Calculated properties

A neutral hafnium monovacancy (site 1 of 2) in Hf₄WC₅ (R-3m) (30-atom supercell, referenced to the pure elements) was studied in DFT-PBEsol, where its formation energy equals 7.69 eV.

Neutral aluminum on the antimony site in InAlAsSb (R3m) (28-atom supercell, referenced to the pure elements) was studied in DFT-PBE, where its formation energy equals 2.34 eV.